Calculated properties

Q: What does HISS give for a (110) slab of cubic NiIrScY [#216] (11.6 Å film)?
A: The calculated bandgap is 0.00 eV.

Q: What does HSE06 hybrid DFT give for a sheet of WMoSeTe3 [Pmn21] (1 layer)?
A: The calculated bandgap is 1.55 eV.